Compound  Symmetry  System  Theory  Result
SnCs4GeBr12  R-3m, #166  sheared by +3.38% between the [1-100] and [0001] axes  PBEsol  average distance from each atom to its closest neighbor 2.824 angstrom; distance from germanium to the closest atom in its first coordination shell 2.490 angstrom; maximum first-shell Ge–neighbour separation r_max 2.499 angstrom
Cu3AgTi4  Amm2, #38  +2% equibiaxial strain in (001), other strain components zero  PBEsol  average distance from each atom to its closest neighbor 2.631 angstrom; distance from silver to the closest atom in its first coordination shell 2.699 angstrom; maximum first-shell Ag–neighbour separation r_max 2.748 angstrom
FeMoPBi  P3m1  +2.25% shear strain between [0001] and [1-100]  PBEsol  average distance from each atom to its closest neighbor 2.400 angstrom; distance from molybdenum to the closest atom in its first coordination shell 2.425 angstrom; maximum first-shell Mo–neighbour separation r_max 2.946 angstrom
Ge2Si5C5  Cm, #8  at 8 GPa  r2SCAN  average distance from each atom to its closest neighbor 1.809 angstrom
SbIn2Bi3  P-6m2, #187  +3% equibiaxial strain in (10-10), other strain components zero  PBE  average distance from each atom to its closest neighbor 3.214 angstrom; distance from antimony to the closest atom in its first coordination shell 3.227 angstrom; maximum first-shell Sb–neighbour separation r_max 3.254 angstrom
VSe2  -  atomically thin sheet  PBEsol  average distance from each atom to its closest neighbor 2.460 angstrom; distance between the outermost atomic planes 3.159 angstrom; lattice parameter along the a axis 3.266 angstrom; ⟨d_NN⟩ (V site, 6-fold coordination) 2.460 angstrom
ZrTi5  P-6m2  +3% uniaxial strain along [11-20], other dimensions held  PBEsol  average distance from each atom to its closest neighbor 2.847 angstrom; distance from titanium to the closest atom in its first coordination shell 2.817 angstrom; maximum first-shell Ti–neighbour separation r_max 3.100 angstrom
MoW2NbS8  Pmm2, #25  with the lattice vectors of NbW2MoSe8  rev-vdW-DF2  average distance from each atom to its closest neighbor 2.449 angstrom; ⟨d_NN⟩ (S site, 3-fold coordination) 2.462 angstrom